Computed values

compound & space group & system & theory & remark & (001) out-of-plane strain [%] \\
\hline
ordered W0.75Mo0.25O3 & I4mm, #107 & (001)-plane biaxial strain: -3% & PBEsol & - & 3.741 \\
Ni3Cu3Sn2 & Pmm2 & +1% biaxial strain in the (001) plane & PBE & doubtful & -1.169 \\
Hf2CN & P4/mmm, #123 & (001)-plane biaxial strain: -0.8% & PBEsol & - & 0.298 \\
FeGa3 & P42/mnm, #136 & (001)-plane biaxial strain: +1% & r2SCAN & - & -1.056 \\
chalcopyrite CuGaSe2 & I-42d, #122 & (001)-plane biaxial strain: -1.5% & PBE & - & 1.688 \\
Zr3Ga2 & P4/mbm, #127 & (001)-plane biaxial strain: -0.75% & PBEsol & - & 0.804 \\
SrCu2Sb2 & P4/nmm, #129 & (001)-plane biaxial strain: -0.5% & r2SCAN & - & 0.494 \\
MnFe2Ni9 & P4/mmm, #123 & (001)-plane biaxial strain: +0.5% & PBEsol & - & -0.576 \\
delta′-Ti2N & I41/amd, #141 & (001)-plane biaxial strain: +0.8% & PBE & - & -0.469 \\
ReMoO6 & P4/mmm & +0.8% biaxial strain in the (001) plane & PBEsol & - & -0.129 \\
Ba4HfZrTi2O12 & I4/mmm & +1% biaxial strain in the (001) plane & PBEsol & - & -0.578 \\
AgLi3H8N4 & I-4, #82 & (001)-plane biaxial strain: +3% & PBEsol & - & -1.726 \\
CaFeF4 & I4/mcm, #140 & (001)-plane biaxial strain: +2.4% & PBEsol & - & -2.382 \\
TiNbO4 & I-4m2, #119 & (001)-plane biaxial strain: +1.6% & PBE & - & -2.445 \\
Ta3W2C5 & I4/mmm & +1.6% biaxial strain in the (001) plane & PBE & - & -0.665 \\
In4GaAs2Sb3 & R3m & +1% biaxial strain in the (001) plane & PBE & - & -0.519 \\